First-principles data

Crystal	Symmetry	Case	Functional	Remark	Result
monoclinic ZrO2	P21/c	Ga on Zr's site next to a vacancy of O, charge +2, spin 1/2, on the O site with 3 Zr at a mean 2.09 Å, about C1 symmetry, nucleus: Zr with 6 O at 2.02 to 2.20 Å, 2.18 Å from the atom with the most spin	r2SCAN on HSE06 geometries	the isotropic part lacks core polarization; in a test radical the isotropic part was over 25% off the all-electron value	axial ⁹¹Zr hyperfine coupling b (A∥ = a + 2b) 0.57 MHz
reaction Rh(EtCp)(chd)* → Rh(cyclo[CH2CHCHCHCHCH])(EtCp)* + H* on Rh(211) precovered with 1.1 (EtCp) per nm²	-	1.78 nm² cell, chd: 1,3-cyclohexadiene	RPBE//rev-vdW-DF2	an adsorbate's ring lies on the surface, and has nearly left its metal; the reactant is unbound in this method, so this means little	activation barrier from the adsorbed reactant 0.53 eV
freestanding ZnO thin film with (0001) orientation and 7 cation layers derived from the wurtzite structure (P63mc)	-	2×2 cell, with 2 × (OH⁻ added on the positive face and H⁺ added on the negative face), doped with 2 N for O and 1 O vacancy per 36 Å² cell, dopants in the middle layers	r2SCAN+rVV10	not checked against measurements; unsure, as the film's gap is nearly or fully closed in r2SCAN+rVV10	solution energy (taking up NH3 and giving off H2O) 3.190 eV per N
O_i near the SiO2/Al0.25Ga0.75N interfaces (polar faces of Al0.25Ga0.75N)	-	0.5 Å into the amorphous SiO2 from interface 2, the N face, (000-1), of Al0.25Ga0.75N against SiO2, bonded to 2 Si at charge 0, bonded to 1 Ga + 1 Si at charge -2	TASK	one site in one model; the defect moves or rebonds away from this site; not converged with the cell's size; an unsure charge correction; its depth differs with its charge; the same calculation in HSE06 missed its lab check	transition level above valence band of Al0.25Ga0.75N (0/-2) 1.62 eV
periclase (MgO)	-	Ag atom occupying a Mg lattice site (AgMg), charge +1, spin 1, about Oh symmetry, nucleus: O with 5 Mg at 2.11 to 2.13 Å and 1 Ag at 2.15 Å, 2.15 Å from the atom with the most spin, mean of 6 alike	PBEsol on HSE06 geometries	-	isotropic ¹⁷O hyperfine coupling a -21.6 MHz; axial ¹⁷O hyperfine coupling b (A∥ = a + 2b) -15.3 MHz; quadrupole coupling eQVzz/h of ¹⁷O -4.46 MHz; net spin on the atom (in its Voronoi cell) 0.186 electrons
amorphous In-Ga-Zn oxide (In:Ga:Zn = 10:1:1)	-	O atom (bonded to 4 In; 2.80 Å from the defect) at an O vacancy holding two H (charge 0; as two H on metals; the missing O was bonded to 2 In and 1 Ga; nearest metals In at 1.8 Å, In at 2.1 Å, Ga at 2.9 Å, In at 3.2 Å and In at 3.5 Å)	HSE06 on r2SCAN geometries	such values missed their lab check; a learned potential made the glass	quadrupole coupling C_Q of ¹⁷O 3.45 MHz
amorphous In-Ga-Zn-O (In:Ga:Zn = 2:3:1)	-	O atom (bonded to 1 In and 3 Ga; 3.08 Å from the defect) at interstitial H (charge +1; as a hydroxyl; nearest metals Zn at 2.5 Å, In at 2.7 Å, Zn at 2.7 Å, In at 2.8 Å and Ga at 3.1 Å)	HSE06 on r2SCAN geometries	such values missed their lab check; a learned potential made the glass; includes a lasting rearrangement of the glass	quadrupole coupling C_Q of ¹⁷O -1.73 MHz
α-cristobalite SiO2(101) with 4.9 ≡Si-OH per nm² (one OH per surface Si bearing it)	-	etch step (*O)3Si(OH) + HF(g) + NH3(g) → (*O)2SiF(OH) + *OH + NH3(g) (HF breaking the Si-O back bond, with NH3 as the proton's relay), in-plane supercell area: 1.63 nm2	RPBE//r2SCAN+rVV10	not checked against measurements; a better way to the gas may need less; the product is barely a minimum	desorption energy of the gaseous product 0.27 eV
Pd	Fm-3m	interstitial He, another low site, He next to 4 Pd, 1.61 Å from the nearest ideal Pd site	r2SCAN	run without spin, though r2SCAN would give the crystal moments	vibrational energy ħω of He in the fixed host (lowest of three modes) 41 meV; vibrational energy ħω of He in the fixed host (middle of three modes) 47 meV; vibrational energy ħω of He in the fixed host (highest of three modes) 63 meV
amorphous In-Ga-Zn-O (In:Ga:Zn = 3:2:1)	-	O atom (bonded to 1 In, 2 Ga and 1 Zn at 1.99 to 2.09 Å), pristine, quenched model 8	HSE06 on r2SCAN geometries	such values missed their lab check; a learned potential made the glass	quadrupole coupling C_Q of ¹⁷O -2.36 MHz
tetragonal W2N	I41/amd	freestanding [100]-oriented nanowire, 0.8 nm in diameter,, W12N6 per period, 18 atoms in total	PBEsol on rescaled r2SCAN geometries	not checked against measurements; partly reconstructed from the ideal cut	excess energy over the bulk crystal (0 K) 0.962 eV/atom; excess energy per nominal surface area (0 K) 2.58 J/m²
wurtzite GaN	P63mc	complex formed by a F interstitial and a H interstitial (F_i–H_i), total magnetic moment 0 μB for q = +2 and 1 μB for q = +1	r2SCAN	the same atoms are lower as another defect; it has rearranged away from the named sites; from an extrapolated curve; such values missed their lab check	relaxation energy (charge +2, from the geometry of charge +1) 2.47 eV; relaxation energy (charge +1, from the geometry of charge +2) 3.90 eV